Simulation summary

hexagonal BaCdBO3F (P-6); MS1; formation energy: -2.52 eV per atom
orthorhombic TaNbMn (Imma); GGA-PBEsol; formation energy: -0.01 eV per atom
rhombohedral CsLi2P (R-3m); r²SCAN; formation energy: -0.66 eV per atom
trigonal InGeTe3 (P-31m); r²SCAN+D3(BJ); formation energy: -0.27 eV per atom
monoclinic In3GaAsN2Sb (Cm); AM05 (remark: doubtful: it includes the strain energy of another functional's geometry); formation energy: 0.01 eV per atom
monoclinic Pb4Te2BrCl3 (Cm); rVV10; formation energy: -0.91 eV per atom
NiAl4 (R-3m); HSE06 (remark: doubtful: it includes the strain energy of another functional's geometry); formation energy: -0.20 eV per atom
tetragonal TaCo4Al5 (P4/mmm); mBEEF (remark: doubtful: it includes the strain energy of another functional's geometry); formation energy: -0.61 eV per atom
cubic OsGe (P2_13); TM; formation energy: -0.01 eV per atom
monoclinic ZrTiSn2S2Se6 (Cm); rVV10; formation energy: -0.81 eV per atom
ScZrGa (I4mm); AM05; formation energy: -0.41 eV per atom
SrPb2SnTe4 (P4/mmm); mBEEF; formation energy: -0.74 eV per atom
cubic Y4AsN3 (Pm-3m); PET-OMat-S (machine-learned potential); formation energy: -1.33 eV per atom
rhombohedral Cd3HgS3Te (R3m); r²SCAN; formation energy: -0.59 eV per atom
MgYAuAg (F-43m); HSE06 (remark: doubtful: it includes the strain energy of another functional's geometry); formation energy: -0.56 eV per atom
tetragonal TiIrCu2 (P4/nmm); HSE06; formation energy: -0.37 eV per atom
CaCo2SiP (I4mm); LDA; formation energy: -0.90 eV per atom
tetragonal ThNI (P4/nmm); MACE-MPA-0+D3(BJ) (machine-learned potential); formation energy: -2.05 eV per atom
monoclinic MgWSe4 (P2/c); vdW-DF2; formation energy: -0.52 eV per atom
monoclinic SrCaLi2HfSe5 (Cm); BEEF-vdW; formation energy: -1.59 eV per atom
monoclinic TlGaPBi (Cc); LDA; formation energy: 0.04 eV per atom
cubic TaW2Mo (F-43m); PET-OMAD-S (machine-learned potential); formation energy: -0.09 eV per atom
tetragonal HfTiCu (P4/nmm); LDA (remark: doubtful: it includes the strain energy of another functional's geometry); formation energy: -0.12 eV per atom
ZrTi5Sn2 (I4/mmm); OFR2; formation energy: -0.29 eV per atom